Task: estimate the LAK ΔSCF on r²SCAN geometries result for a Zn atom (neighbours O at 1.95, 1.97 and 2.04 Å; H at 1.71 Å; nearest metal Zn at 2.89 Å; 1.71 Å from the defect) at an O vacancy holding one H (charge -1; as H on metal; the missing O was bonded to 2 In and 2 Zn; nearest metals Zn at 1.9 Å, In at 2.1 Å, In at 2.3 Å, Zn at 2.7 Å and Zn at 3.2 Å) in indium zinc oxide (amorphous, 1 In per 2 Zn) (remark: not checked against measurements; a learned potential made the glass; it may ionize in a larger cell; metals trap two of the electrons, and in HSE06 such forms are almost never as stable as charge +1; without the cell's charged background, about 0.2 eV higher per unit of positive charge).
Answer: Zn 2p core-level shift (CLS) from the mean Zn binding energy in the pristine film 0.42 eV